Computed values

Task: estimate the PET-OMat-S (machine-learned potential) result for TaNb5N6 (space group P-62m).
Answer: mean atomic volume 11 Å^3/atom